Calculated properties

rock-salt lead telluride (Fm$\bar{3}$m, No. 225), V$_{Pb}^{0}$ defect, supercell of 32 atoms, under tellurium-rich conditions; PBEsol (remark: doubtful); formation energy E$_f$: 1.37 eV
trigonal TiSnS$_4$ (P$\bar{3}$m1, No. 164), V$_{S}^{0}$ defect (next to 3 Ti), 24-site supercell, all Δμ = 0 relative to the elemental phases; optB86b-vdW (remark: doubtful: it includes the strain energy of another functional's geometry); formation energy E$_f$: 2.66 eV
Ga4Al2N3P3 (P3m1), neutral P vacancy (site 3 of 3), 36-atom cell, from the pure elements; PET-OMat-S+D3(BJ) (machine-learned potential); formation energy E$_f$: 1.09 eV
MnP-type platinum silicide, Si$_{Pt}^{0}$ defect, supercell of 32 atoms, under silicon-rich conditions; SCAN (remark: doubtful: it includes the strain energy of another functional's geometry); formation energy E$_f$: 1.76 eV
orthorhombic Ti$_4$CN$_3$ (Cmmm, No. 65), V$_{Ti}^{0}$ defect (next to 1 C and 5 N), 32-site supercell, all Δμ = 0 relative to the elemental phases; r²SCAN; formation energy E$_f$: 4.04 eV
trigonal HfZrCrN$_3$ (P3m1, No. 156), Cr$_{Zr}^{0}$ defect, 24-site supercell, all Δμ = 0 relative to the elemental phases; rSCAN (remark: doubtful: it includes the strain energy of another functional's geometry); formation energy E$_f$: 2.55 eV
rutile germanium dioxide (P4$_2$/mnm, No. 136), V$_{O}^{0}$ defect, supercell of 24 atoms, under oxygen-rich conditions; LAK (remark: doubtful: it includes the strain energy of another functional's geometry); formation energy E$_f$: 5.17 eV
tetragonal SiGe$_2$N$_4$ (I$\bar{4}$2d, No. 122), N$_{i}^{0}$ defect, 28-site supercell, all Δμ = 0 relative to the elemental phases; PBEsol; formation energy E$_f$: 4.08 eV
hexagonal AuCuAl$_2$O$_4$ (P$\bar{6}$m2, No. 187), V$_{O}^{0}$ defect (next to 3 Al and 1 Cu), 32-site supercell, all Δμ = 0 relative to the elemental phases; PBE; formation energy E$_f$: 5.33 eV
Zn2HfO4 (Fd-3m), neutral O vacancy, 28-atom cell, from the pure elements; PBE; formation energy E$_f$: 5.11 eV
InAlPSb (R3m), neutral Sb vacancy, 28-atom cell, from the pure elements; PBE (remark: doubtful: it includes the strain energy of another functional's geometry); formation energy E$_f$: -0.32 eV
monoclinic In$_3$GaAl$_2$N$_6$ (Cm, No. 8), Ga$_{In}^{0}$ defect (site 1 of 3), 36-site supercell, all Δμ = 0 relative to the elemental phases; MACE-MPA-0 (machine-learned potential); formation energy E$_f$: -1.18 eV
orthorhombic tantalum pentoxide (Ta$_2$O$_5$) (Pbam, No. 55), V$_{O}^{0}$ defect (site 1 of 3), supercell of 28 atoms, under oxygen-rich conditions; SevenNet-l3i5 (machine-learned potential); formation energy E$_f$: 6.05 eV
InAlN2 (R3m), neutral Al vacancy, 28-atom cell, from the pure elements; PET-OMat-S (machine-learned potential); formation energy E$_f$: 8.32 eV
hexagonal VTaSe$_4$ (P$\bar{6}$m2, No. 187), Va$_{Se}^{0}$ defect (next to 3 V), 24-site supercell, all Δμ = 0 relative to the elemental phases; PET-OMat-S (machine-learned potential) (remark: doubtful: it includes the strain energy of another functional's geometry); formation energy E$_f$: 1.74 eV
tetragonal copper cadmium germanium selenide, Ge$_{Cd}^{0}$ defect, 32-site supercell, all Δμ = 0 relative to the elemental phases; MACE-MPA-0 (machine-learned potential); formation energy E$_f$: 1.33 eV
tetragonal Fe2B (I4/mcm), neutral B vacancy, 24-atom cell, B-rich; PET-OMat-S (machine-learned potential); formation energy E$_f$: 1.51 eV
MgGeO3 (C2/m), neutral Mg vacancy, 30-atom cell, from the pure elements; PBE; formation energy E$_f$: 9.53 eV
orthorhombic chromium trioxide (CrO$_3$) (Ama2, No. 40), V$_{Cr}^{0}$ defect, supercell of 32 atoms, under oxygen-rich conditions; r2SCAN+rVV10; formation energy E$_f$: 2.55 eV
Ru4PdNi3Si4 (Pm), neutral Ru vacancy (site 1 of 4), 24-atom cell, from the pure elements; r²SCAN; formation energy E$_f$: 1.18 eV
monoclinic Hf$_3$Zr$_2$N$_5$ (C2/m, No. 12), V$_{N}^{0}$ defect (site 1 of 3), 30-site supercell, all Δμ = 0 relative to the elemental phases; rev-vdW-DF2 (remark: doubtful: it includes the strain energy of another functional's geometry); formation energy E$_f$: 3.69 eV
orthorhombic PbSn$_3$O$_8$ (Cmmm, No. 65), V$_{O}^{0}$ defect (site 1 of 3), 24-site supercell, all Δμ = 0 relative to the elemental phases; PBE+D3 (remark: doubtful: it includes the strain energy of another functional's geometry); formation energy E$_f$: 2.50 eV
Bi2OSe2, neutral Se vacancy (4-fold site) in a sheet, 20-atom cell, from the pure elements; PW91 (remark: doubtful: it includes the strain energy of another functional's geometry); formation energy E$_f$: 1.07 eV
WPtS3Te (P3m1), neutral Pt interstitial, 24-atom cell, from the pure elements; r2SCAN+rVV10 (remark: doubtful: it includes the strain energy of another functional's geometry); formation energy E$_f$: 0.22 eV
orthorhombic TiNb$_7$N$_8$ (Pmm2, No. 25), V$_{N}^{0}$ defect (site 3 of 4), 32-site supercell, all Δμ = 0 relative to the elemental phases; r²SCAN; formation energy E$_f$: 3.13 eV
Ge2Sc2Te5 (P-3m1), neutral Te vacancy (next to 6 Ge), 36-atom cell, from the pure elements; LDA (remark: doubtful: it includes the strain energy of another functional's geometry); formation energy E$_f$: 2.78 eV
tungsten diselenide (WSe$_2$), V$_{Se}^{0}$ defect in a sheet, supercell of 36 atoms, under tungsten-rich conditions; PW91 (remark: doubtful: it includes the strain energy of another functional's geometry); formation energy E$_f$: 1.53 eV
monoclinic Pt$_8$Ge$_3$Si$_5$ (Pm, No. 6), Ge$_{Si}^{0}$ defect (site 2 of 4), 32-site supercell, all Δμ = 0 relative to the elemental phases; r²SCAN; formation energy E$_f$: 0.42 eV
orthorhombic SrCaSi (Pnma, No. 62), Ca$_{i}^{0}$ defect, 24-site supercell, all Δμ = 0 relative to the elemental phases; PBEsol; formation energy E$_f$: 2.50 eV
orthorhombic Cs$_6$Cl$_5$Br (Cmmm, No. 65), V$_{Cl}^{0}$ defect (site 2 of 3), 24-site supercell, all Δμ = 0 relative to the elemental phases; PBEsol; formation energy E$_f$: 4.46 eV
Mo$_2$AlC MAX phase (P6$_3$/mmc, No. 194), N$_{i}^{0}$ defect, 32-site supercell, all Δμ = 0 relative to the elemental phases; revTPSS (remark: doubtful: it includes the strain energy of another functional's geometry); formation energy E$_f$: -0.92 eV
SnGe (R-3m), neutral Ge vacancy, 28-atom cell, Sn-rich; revPBE (remark: doubtful: it includes the strain energy of another functional's geometry); formation energy E$_f$: 1.42 eV